DFT results

Within PBEsol on rescaled r²SCAN geometries, brittle cleavage along a (100) sheet of Pd solutes occupying Cu lattice sites in cubic Cu (Fm-3m) (Pd coverage 3.92 atoms nm⁻² or 1 per 4 primitive 1×1 cells, no net cell charge, cleavage through a 1.79 Å interlayer gap) (remark: the same calculation in r2SCAN missed its lab check) is found to have a segregation energy per Pd atom from the bulk to the relaxed fracture surface (negative for an embrittler) of -0.03 eV and a relaxed (W_sep − W_sep,pure)/W_sep,pure of -0.6 %.